Calculated properties

At the r²SCAN on HSE06 geometries level, Hf on Al's site next to Hf on Al's site in wurtzite AlN (space group P63mc) (charge -1, spin 1/2, about Cs symmetry, nucleus: Al with 4 N at 1.80 to 1.90 Å, 3.2 Å from the atom with the most spin, mean of 2 alike) (remark: the isotropic part lacks core polarization) shows an isotropic hyperfine parameter a for ²⁷Al of 18.1 MHz and a ²⁷Al dipolar hyperfine coupling b (A∥ = a_iso + 2b) of 1.30 MHz.
According to r²SCAN on HSE06 geometries, Rh in an interstitial position in sapphire (Al2O3) (charge +1, spin 1, about S6 symmetry, nucleus: Al with 6 O at 1.82 to 2.09 Å and 1 Rh at 2.24 Å, 2.24 Å from the atom with the most spin, mean of 2 alike) (remark: the isotropic part lacks core polarization) has an isotropic hyperfine parameter a for ²⁷Al of -14.9 MHz and a ²⁷Al dipolar hyperfine coupling b (A∥ = a_iso + 2b) of 0.71 MHz.